TiCrC in R3m, neutral C vacancy, 36-atom cell, from the pure elements / MACE-MPA-0 (machine-learned potential) / formation energy: 1.79 eV
InAuBa2O4 in P4/mmm, no. 123, neutral Ba vacancy defect, 32-atom cell, from the pure elements / PBEsol / formation energy: 6.80 eV
BaLaAgS3 in P21/m, neutral S vacancy (6-fold site), 24-atom cell, from the pure elements / HSE06 (remark: doubtful: it includes the strain energy of another functional's geometry) / formation energy: 3.59 eV
GaRbFr2F6 in Fm-3m, no. 225, neutral Rb-on-Fr antisite defect, 30-atom cell, from the pure elements / HSE06 (remark: doubtful: it includes the strain energy of another functional's geometry) / formation energy: -0.05 eV
Ba2CuTeO6 in I4/mmm, neutral O vacancy (5-fold site), 30-atom cell, from the pure elements / r2SCAN (remark: doubtful: it includes the strain energy of another functional's geometry) / formation energy: 2.61 eV
RhCuF6 in R-3, no. 148, neutral interstitial H, 32-atom cell, from the pure elements / PET-OMat-S (machine-learned potential) / formation energy: -1.18 eV
B2PSb in R3m, no. 160, neutral interstitial F, 32-atom cell, from the pure elements / r2SCAN / formation energy: -0.12 eV
Mo3NbSe6Te2 in P3m1, no. 156, neutral Mo vacancy defect (site 2 of 3), 36-atom cell, from the pure elements / vdW-DF-cx (remark: doubtful: it includes the strain energy of another functional's geometry) / formation energy: 3.69 eV
ThBaK2S4 in P2/m, no. 10, neutral Ba self-interstitial, 32-atom cell, from the pure elements / PET-OMat-S+D3(BJ) (machine-learned potential) / formation energy: 0.82 eV
SrNi2Al9 in P6/mmm, neutral Al vacancy (2-fold site), 24-atom cell, from the pure elements / AM05 (remark: doubtful: it includes the strain energy of another functional's geometry) / formation energy: 1.13 eV
PtRh3Y4 in P4/mmm, no. 123, neutral Rh vacancy defect (site 2 of 3), 32-atom cell, from the pure elements / PET-MAD-S 1.6 (machine-learned potential) / formation energy: 1.48 eV
TiPt4Se8Te2 in P3m1, neutral Se-on-Pt antisite (site 3 of 4), 45-atom cell, from the pure elements / r2SCAN+D3(BJ) / formation energy: 2.03 eV
Mg2ScCu in P4mm, neutral Cu-on-Sc antisite, 32-atom cell, from the pure elements / SevenNet-0 (machine-learned potential) / formation energy: 0.82 eV
Ir2Lu2O7 in Fd-3m, no. 227, neutral O vacancy defect (next to 2 Ir), 44-atom cell, from the pure elements / BLYP (remark: doubtful: it includes the strain energy of another functional's geometry) / formation energy: 2.98 eV
Al2Ga2NP3 in P3m1, no. 156, neutral N-on-Al antisite defect (next to 4 P), 32-atom cell, from the pure elements / PBEsol / formation energy: 3.73 eV
AlYSi in P31m, no. 157, neutral Si vacancy defect (next to 3 Al and 6 Y), 27-atom cell, from the pure elements / LDA (remark: doubtful: it includes the strain energy of another functional's geometry) / formation energy: 2.43 eV
Ti4La3O12 in Amm2, no. 38, neutral La vacancy defect (site 3 of 3), 38-atom cell, from the pure elements / r2SCAN+D3(BJ) / formation energy: 7.22 eV
GaCuTa4 in P4/mcc, no. 124, neutral Ta-on-Cu antisite defect, 24-atom cell, from the pure elements / r2SCAN / formation energy: 1.71 eV
Sr3Ba3As4P2 in P-62m, no. 189, neutral interstitial Cu, 36-atom cell, from the pure elements / optB88-vdW (remark: doubtful: it includes the strain energy of another functional's geometry) / formation energy: 1.57 eV
AlSc2Y in P4/mmm, no. 123, neutral Al-on-Y antisite defect, 32-atom cell, from the pure elements / BEEF-vdW / formation energy: -0.09 eV
Ir2Mo5Ti in P-4m2, no. 115, neutral Mo vacancy defect (next to 2 Ti), 32-atom cell, from the pure elements / PET-OMat-S (machine-learned potential) / formation energy: 1.91 eV
Nb6Ta2AsP7 in Amm2, no. 38, neutral P self-interstitial, 32-atom cell, from the pure elements / AM05 (remark: doubtful: it includes the strain energy of another functional's geometry) / formation energy: 2.11 eV
Ru4Zn2GaGe in P4/mmm, neutral Ge vacancy, 32-atom cell, from the pure elements / SevenNet-0 (machine-learned potential) / formation energy: 3.75 eV
Cu10MgSr in Pmmm, no. 47, neutral Cu vacancy defect (site 4 of 5), 24-atom cell, from the pure elements / OFR2 (remark: doubtful: it includes the strain energy of another functional's geometry) / formation energy: 0.67 eV